Computed values

* TiZrSe$_3$S (space group Amm2, No. 38): PBEsol formation energy -1.1 eV atom⁻¹
* MgCd$_2$Se$_3$(100) slab (space group I$\bar{4}$m2, No. 119), 4.3 Å slab: HSE06@PBE ionisation energy 6.5 eV
* GeSiO$_4$ (space group Cmmm, No. 65), neutral missing O atom (next to 2 Ge and 1 Si), biaxial ε$_∥$ = -1.5% on (001) ≡ {001}_tet, 24 atoms/cell: PBEsol mean outward relaxation of the nearest neighbours around the defect -0.091 Å, largest displacement of a host atom 0.178 Å
* AlScLa$_2$O$_6$ (space group R$\bar{3}$, No. 148): PBE (remark: doubtful: it includes the strain energy of another functional's geometry) formation energy -3.5 eV atom⁻¹
* cuprite (cuprous oxide), neutral interstitial F, supercell size: 24 atoms: MS2 (remark: doubtful) net spin magnetic moment per cell 0.998 μB
* Rb2Ag8Te3Se3 (space group Pmm2): MACE-MPA-0 (machine-learned potential) average volume per atom 27 A^3/atom
* magnesium tantalate (MgTa$_2$O$_6$) (space group P4$_2$/mnm, No. 136), (001) face, 18.4 Å slab: HSE06@PBE EA 4.0 eV
* Nb$_3$Ta$_3$S$_4$O$_4$ (space group Pm, No. 6): PBEsol formation energy -1.6 eV atom⁻¹
* Cd2As3P (space group C2): LDA longitudinal acoustic velocity (polycrystalline average) 3.814 km s⁻¹, S-wave velocity of the polycrystalline material 2.053 km s⁻¹, Debye temperature from elastic constants 238.9 K
* anatase hafnium oxide(001) slab, 5.2 Å slab: HSE06@PBE calculated energy band gap 5.4 eV; vs experimental value: bulk HfO2 (phase not stated): band gap = 5.8 eV
* Al$_4$CuRu (space group R$\bar{3}$m, No. 166): PET-OMat-S (machine-learned potential) average volume per atom 17 A^3/atom
* In$_3$P$_2$Sb(100) slab (space group I$\bar{4}$m2, No. 119), 8.8 Å slab: PBEsol ionisation energy 4.7 eV
* Ga$_4$As$_3$P (space group P$\bar{4}$3m, No. 215): PBEsol D$_{calc}$ 5.046 g/cm³, average nearest-neighbour interatomic distance 2.404 Å, lattice parameter along the a axis 5.603 Å, average nearest-neighbor distance around As (CN = 4) 2.442 Å, average nearest-neighbor distance around P (CN = 4) 2.381 Å
* Si$_3$H (space group P$\bar{3}$m1, No. 164): r²SCAN (remark: doubtful: it includes the strain energy of another functional's geometry) formation energy 0.0 eV atom⁻¹
* Ga$_3$PAs$_2$ (space group Imm2, No. 44): HSE03 calculated energy band gap 1.7 eV
* Al4PAs3 (space group Amm2), C substituting for As (site 2 of 2), 8.33% C: PBEsol lattice parameter along the a axis 3.920 Å, length of lattice vector b 7.852 Å, c lattice constant 11.08 Å, mean distance between the dopant and its 4 nearest neighbours 1.993 Å, per-atom volume change ΔV/V$_0$ -4.043 %
* 4H-germanium (space group P6$_3$/mmc, No. 194), neutral interstitial Cu, 32-atom supercell, elemental reference states: SCAN (remark: doubtful: it includes the strain energy of another functional's geometry) E$_f$ 1.7 eV
* CrTiBr$_3$Cl$_3$, two-dimensional (2D) nanosheet: PBEsol formation energy -1.3 eV atom⁻¹
* TaHf$_3$Se$_8$ (space group C2/m, No. 12): PBE+D3(BJ) N(E) within ~0.4 eV of E$_F$ 0.272 states/eV per atom
* BaSrHf2O6 (space group Cmmm): PBE bulk modulus 150 GPa
* MoReS3Se (space group P3m1), neutral Mo-on-Re antisite, 24-atom cell: PBE+D3(BJ) (remark: doubtful: the cells may differ in a second way, such as a distortion that only some of them made, so their differences needn't come from the stated change) N(E) within ~0.4 eV of E$_F$ 0.222 states/eV per atom
* tin dioxide (SnO$_2$) (space group P3$_1$21, No. 152), (0001) face, 8.3 Å slab: r²SCAN (remark: doubtful: it includes the strain energy of another functional's geometry) surface energy 0.6 J m-2
* HfZr3 (space group P63/mmc), (0001) surface, 10.2 Å film: WC calculated energy band gap 0.0 eV
* thallium tetrafluoroaluminate (TlAlF$_4$) (space group I4/mcm, No. 140), O at the F position (1-fold site), 1 out of 16: PBEsol lattice parameter along the a axis 5.058 Å, c lattice constant 12.69 Å, mean shortest interatomic distance from the doping site 1.863 Å, per-atom volume change ΔV/V$_0$ 0.296 %